First-principles data

Compound	Space group	Case	Method	Remark	Result
TlIrTeO6	No. 74	-	r²SCAN	With all its spins parallel, the crystal lies 49 meV per spin above this order in r2SCAN, which is far more than in the model. So its spins don't follow the model, and none of these values can be relied on	T_MFA 86 K; Weiss temperature θ_W -62 K
melt-quenched amorphous SiO2	-	Si-site Ni (NiSi)	HSE06	this method missed its lab check; a learned potential made the glass; HSE06 spreads holes too much in silica; often inside a band	std. dev. over sites, vertical level vs. VBM, 0 → +1 0.24 eV
CuAuZn5	Imma	-	r²SCAN	-	modulus of the gold nuclear quadrupole coupling e²Qq/h 153 MHz; highest nuclear quadrupole resonance frequency of gold 76.9 MHz
Ba3Ga2Sb4	C2/m	-	r²SCAN with spin–orbit coupling	The undoped crystal's own electrons and holes change the coefficient by 10 μV/K or more up to 10²⁰ per cm³ at 300 K, up to 10²¹ at 600 K and up to 10²¹ at 900 K, and the second set's often at heavier doping and lower temperature too. Those values, of which some even have their sign reversed, hang on the overlap, and on giving electrons and holes the same relaxation time. r2SCAN can close a real gap. HSE06 gives these bands no gap	thermopower S at 600 K (undoped, direction of third-highest electrical conductivity) 8 μV K⁻¹
SrRu2Ge2	I4/mmm	neutral Ge vacancy, Ge-rich	r²SCAN	-	formation enthalpy 4.12 eV
SrIr2Al3	No. 63	-	r²SCAN	-	electric field gradient (EFG) V_zz at iridium nuclei -31.4 ×10²¹ V/m²; Ir-site field-gradient asymmetry parameter 0.04
BaAuAl2	R3m	197Au Mössbauer spectrum	r²SCAN	-	QS(Au) 2.81 mm/s; electric field gradient (EFG) V_zz at gold nuclei 26.5 ×10²¹ V/m²; Au-site field-gradient asymmetry parameter 0.00
Sr2SnS3F2	No. 62	valence-band holes	HSE06 with spin–orbit coupling	-	600 K Seebeck coefficient when doped to 1e+18 carriers per cubic centimeter 718 μV K⁻¹; 600 K Seebeck coefficient when doped to 1e+19 carriers per cubic centimeter 520 μV K⁻¹; 600 K Seebeck coefficient when doped to 1e+20 carriers per cubic centimeter 325 μV K⁻¹; 600 K Seebeck coefficient when doped to 1e+21 carriers per cubic centimeter 154 μV K⁻¹